DFT results

When orthorhombic VRuP (space group Pnma, #62) is calculated with DFT (r2SCAN), the calculated band gap is 0.00 eV.
When orthorhombic Sr3Ga3Al8 (space group Immm, #71) is calculated with DFT (r2SCAN), the unscreened plasma energy of free electrons is 4.67 eV, the least unscreened plasma energy over polarisations is 4.30 eV, the lowest plasmon is 12.88 eV, the plasmonic quality −ε1/ε2 at 633 nm is 0.11, the sunlight absorbed by an opaque piece is 33 % and the daylight through a 10 nm film is 15 %.
When monoclinic Cu2RhSeS2 (space group C2/m, #12) is calculated with DFT (r2SCAN), the electrons per atom (filled shells, Cu 3d) is 9.6, the band centre from the Fermi level (filled shells, Cu 3d) is -2.70 eV, the electrons per atom (filled shells, Rh 4d) is 7.9, the band centre from the Fermi level (filled shells, Rh 4d) is -2.97 eV, the electrons per atom (filled shells, Se 4p) is 4.5 and the band centre from the Fermi level (filled shells, Se 4p) is -4.25 eV.
We ran r2SCAN shifted to the HSE06 gap on rhombohedral rubidium hexafluorotantalate(V) (space group R-3, #148) and found that its onset of direct absorption at 1 per μm is 8.71 eV, its calculated onset above band gap is 0.07 eV, its onset of direct absorption at 10 per μm is 8.78 eV, its direct absorption at 589 nm is 0.00 per μm and its efficiency of an ideal solar cell 0.5 μm thick by direct absorption is 0.0 %.
When orthorhombic YPd4Au3 (space group Pmma, #51) is calculated with DFT (r2SCAN), the mean interband ε2 from 800 to 2500 nm is 33.
We ran DFT (r2SCAN) on tetragonal LaOs4B4 (space group P4_2/n, #86) and found that its elastic constant (C11) is 381 GPa, its elastic constant (C12) is 204 GPa, its elastic constant (C13) is 188 GPa, its elastic constant (C33) is 488 GPa, its elastic constant (C44) is 129 GPa and its elastic constant (C66) is 133 GPa.
Experiment gives SrO (Fm-3m) a transverse speed of sound of 3.49 km/s (240 K, Hill average of single-crystal elastic constants). Experiment gives SrO (phase not stated) a longitudinal speed of sound of 5.846 km/s (160 K, Hill average of single-crystal elastic constants). Experiment gives SrO (rock salt, Fm-3m) a Debye temperature of 437.8 K (298 K, from elastic constants, Hill average of single-crystal elastic constants, ultrasonic pulse). We ran DFT (r2SCAN) on hexagonal strontia (space group P6_3/mmc, #194) and found that its bulk over shear modulus is 2.91, its longitudinal sound speed is 5.09 km/s, its transverse sound speed is 2.47 km/s, its mean sound speed is 2.78 km/s, its Debye temperature is 303 K and its minimum lattice thermal conductivity is 0.75 W/(m K).
We ran DFT (r2SCAN) on rhombohedral LiY3Tl4 (space group R-3m, #166) and found that its field gradient Vzz (Li) is 0.05 ×10²¹ V/m², its field gradient's asymmetry (Li) is 0.00, its quadrupole coupling size (Li) is 0.051 MHz and its highest NQR line (Li) is 0.025 MHz.